First-principles data

With PBEsol, we obtain for Ru5Al3 in No. 65 (remark: not the ground state) a density of states within about 0.2 eV of the Fermi energy of 0.811 states/eV per atom, a spin polarisation of the electronic states near the Fermi level of 15.07 % and a highest spin moment of any atom of 1.141 μB.
Calculations on TaMoNiAl in F-43m (+1.5% uniaxial strain along [001]) with vdW-DF-C09 yield a density of states within about 0.2 eV of the Fermi energy of 0.495 states/eV per atom, a mean carrier speed at the Fermi energy of 2.330 10⁵ m/s, a strain-induced change in total energy of 2.075 meV/atom and a longitudinal stress in uniaxial tension (+) or compression (−) of 2.700 GPa.
With r²SCAN, we obtain for Cr3Pt2Pd5 in No. 123 a density of states within about 0.2 eV of the Fermi energy of 0.964 states/eV per atom, a spin polarisation of the electronic states near the Fermi level of 56.02 % and a highest spin moment of any atom of 3.304 μB.
Calculations on A15 V3Si in No. 223 with rSCAN yield a density of states within about 0.2 eV of the Fermi energy of 1.466 states/eV per atom.
With PBEsol, we obtain for HfNi3Si4 in No. 6 (-4.5% biaxial strain in the (010) plane) a density of states within about 0.2 eV of the Fermi energy of 0.458 states/eV per atom, a strain-induced change in total energy of 46.64 meV/atom and a direction-averaged in-plane stress σip (positive for tension) of -12.25 GPa.
Calculations on VMo3 in No. 225 (at 5 GPa) with r²SCAN yield a density of states within about 0.2 eV of the Fermi energy of 0.500 states/eV per atom, a mean carrier speed at the Fermi energy of 6.840 10⁵ m/s, a GH of 114.7 GPa, a polycrystalline Young's modulus (Hill) of 302.2 GPa, a C11 of 490.7 GPa and a C12 of 169.3 GPa.
Calculations on Hf2AlO in P63/mmc with HISS yield a density of states within about 0.2 eV of the Fermi energy of 0.317 states/eV per atom.
Calculations on Ti4Si2CN in No. 164 with r²SCAN yield a density of states within about 0.2 eV of the Fermi energy of 0.374 states/eV per atom, a GH of 127.1 GPa, a polycrystalline Young's modulus (Hill) of 309.4 GPa, a C11 of 313.6 GPa, a C12 of 93.52 GPa and a C13 of 119.2 GPa.
With PBEsol, we obtain for Nb3IrPdIn3 in No. 174 a density of states within about 0.2 eV of the Fermi energy of 0.683 states/eV per atom.
With SOGGA, we obtain for AgCu3Al3 in No. 160 a density of states within about 0.2 eV of the Fermi energy of 0.330 states/eV per atom.
Calculations on AuZn3 in Pmm2 (on the lattice of AuAg3) with PBEsol yield a density of states within about 0.2 eV of the Fermi energy of 0.269 states/eV per atom.
Calculations on TiNi5 in F-43m with HSE06 yield a density of states within about 0.2 eV of the Fermi energy of 0.544 states/eV per atom.
Calculations on Sn3Se4 in No. 12 with TM yield a density of states within about 0.2 eV of the Fermi energy of 0.402 states/eV per atom.
Calculations on Hf2Ir3Ni3 in No. 47 with r²SCAN yield a density of states within about 0.2 eV of the Fermi energy of 0.799 states/eV per atom.
Calculations on Ca2Ag2GaSn3 in Cm (at 0.5 GPa) with r²SCAN yield a density of states within about 0.2 eV of the Fermi energy of 0.374 states/eV per atom.
Calculations on WCo2Ni in P4/mmm (+1.2% uniaxial strain along [001]) with PBEsol (remark: doubtful: the average over energy may be far from the value at the Fermi level itself, and can even change the other way) yield a density of states within about 0.2 eV of the Fermi energy of 0.530 states/eV per atom.